Task: estimate the rMS-RPBEl result for NbIr2Co in Cmcm.
Answer: density of states within about 0.2 eV of the Fermi level 0.510 states/eV per atom

Q: What does HSE06 hybrid DFT give for C49 zirconium disilicide?
A: The density of states within about 0.2 eV of the Fermi level is 0.211 states/eV per atom.

Q: What does r2SCAN meta-GGA give for ZrTaCr2C4 in R-3m?
A: The density of states within about 0.2 eV of the Fermi level is 0.336 states/eV per atom, the spin polarisation near the Fermi level is 53.66 % and the largest spin moment on one atom is 2.404 μB.

Task: estimate the DFT (PBEsol) result for PtAgIr6 in P4/mmm.
Answer: density of states within about 0.2 eV of the Fermi level 1.490 states/eV per atom, shear modulus (Hill average) 141.9 GPa, Young's modulus (Hill average) 372.0 GPa, elastic constant C11 481.2 GPa, elastic constant C12 251.8 GPa and elastic constant C13 251.4 GPa